Computed values

Compound; Space group; Case; Theory; Remark; Ballistic conductance per unit area across the (001) plane [×10¹⁵ S/m²]; Ballistic conductance per unit area across the (100) plane [×10¹⁵ S/m²]; Ballistic conductance per unit area across the (010) plane [×10¹⁵ S/m²]; Ballistic conductance per unit area across the (110) plane [×10¹⁵ S/m²]; Ballistic conductance per unit area across the (101) plane [×10¹⁵ S/m²]; Ballistic conductance per unit area across the (011) plane [×10¹⁵ S/m²]
lanthanum ditelluride; Pma2; r2SCAN structure, axes b < a < c; r²SCAN + spin-orbit coupling; "without dispersion, so weakly bound layers or chains may lie too far apart; its Fermi surface is small, so slight doping could change this greatly"; 0.00456; 0.0253; 0.0187; 0.0182; 0.0189; 0.0171